{"compound": "hexagonal MoSeTe", "space_group": "P-6m2", "system": "W dopant on a Mo site (WMo) (next to 6 Se), 1 of 8 replaced", "method": "rev-vdW-DF2", "lattice constant a [Å]": 3.416, "lattice constant c [Å]": 13.57, "mean distance from the doped site to its 6 nearest neighbours [Å]": 2.564, "change in volume per atom [%]": 0.123}
{"compound": "HfZr2Se6", "space_group": "C2/m", "method": "PBE+D3(BJ)", "lattice constant a [Å]": 19.37, "lattice constant b [Å]": 3.735, "lattice constant c [Å]": 6.051, "density [g/cm³]": 6.334, "mean distance to the nearest neighbour [Å]": 2.674, "β of the conventional cell [°]": 90.04}